DFT results

low-density a-InGaZnO4 model with ρ = 5.53 g·cm⁻³, Zn atom (bonded to 4 O; 3.43 Å from the defect) at an O vacancy holding two H (charge 0; as two H on metals; the missing O was bonded to 1 In, 1 Ga and 1 Zn; nearest metals Zn at 2.6 Å, In at 2.6 Å, Ga at 2.7 Å, Zn at 2.9 Å and Zn at 3.2 Å) by LAK on r²SCAN geometries (remark: such values missed their lab check; a learned potential made the glass) => ⁶⁷Zn quadrupole coupling constant (C_Q) -5.7 MHz